SCAN run on NaRhSe₂ (R3̄m), (112̄0) surface, 9.4 Å thick finished: ionization potential = 4.43 eV
r2SCAN+D3(BJ) run on Ag₂SnS₂Se (Cmc2₁), (100) surface, 18.3 Å thick finished: ionization potential = 5.50 eV
HISS run on In₂Ga₂P₃As (P3m1), (112̄0) surface, 10.1 Å thick finished: ionization potential = 5.76 eV
HISS run on pyrite-type GeN2 (Pa-3), (001) surface, 9.4 Å film finished: ionization potential = 5.86 eV